Calculated properties

TiWTa5C7 in #160 by PBEsol -> density of states within about 0.4 eV of the Fermi level 0.326 states/eV per atom, shear modulus (Hill average) 224.3 GPa, Young's modulus (Hill average) 550.8 GPa, elastic constant C11 624.6 GPa, elastic constant C12 168.4 GPa, elastic constant C13 219.5 GPa
Zn5Au in #189, Al at the Zn position (next to 3 Au and 9 Zn), 6.67% Al doping by HSE06 -> density of states within about 0.4 eV of the Fermi level 0.180 states/eV per atom
AgZr3 in #223, Cu at the Ag position, substituted fraction x = 1/8 by LDA -> density of states within about 0.4 eV of the Fermi level 1.168 states/eV per atom
NaCl-type lanthanum monotelluride by r2SCAN+SOC -> density of states within about 0.4 eV of the Fermi level 0.653 states/eV per atom
Ga2Cu3Y in #65, neutral Ga vacancy defect, cell size N_atoms = 36 by HSE06 -> density of states within about 0.4 eV of the Fermi level 0.326 states/eV per atom
1T-niobium diselenide in #164, Ni at the Nb position, 11.1% Ni doping by HISS -> density of states within about 0.4 eV of the Fermi level 0.349 states/eV per atom
NiPd3Co2Fe6 in #99 by HSE06 -> density of states within about 0.4 eV of the Fermi level 0.360 states/eV per atom, spin polarisation near the Fermi level -44.59 %, largest spin moment on one atom 3.448 μB
ordered In1.5Ga1.5N2As in #156 by LDA -> density of states within about 0.4 eV of the Fermi level 0.153 states/eV per atom